Formula, Case, Method, Remark, Result
T-phase (P42/nmc) Hf₀.₅Zr₀.₅O₂ (110) film with 8 layers of metal ions and vacuum on both sides, "indexing cell: 3.6 × 3.6 × 5.2 Å, cation order: alternating Hf/Zr planes, H₂O coverage: 2 per 26 Å² cell on each face", HSE06 on r2SCAN+rVV10 geometries, the same calculation in r2SCAN+rVV10 missed its lab check; the bare film is only metastable; it may have no barrier to the lower form; only metastable, "mean H₂O uptake energy per molecule, relative to the adsorbate-free film (negative if downhill) -1.438 eV"
"substrate-free ZrO₂ film with a thickness of 6 cation layers, cut parallel to the (001) plane of the polar Pca21 crystal", "c as polar axis, positive polar surface decorated with F⁻ and negative one with H⁺, areal density 1 per 27 Å² each", r2SCAN on r2SCAN+rVV10 geometries, "not checked against measurements; rough, as the bare film leaves this phase", "reaction energy relative to the bare film per pair of charges added to the surfaces, with uptake of HF (negative if favorable) -0.990 eV"